Calculated properties

r2SCAN predicts that NaLi2Cu3Cl6 in P31m (remark: doubtful: it includes the strain energy of another functional's geometry) has an energy of mixing from LiCuCl2 and NaCuCl2 in the P3m1 structure of -6.443 meV/atom.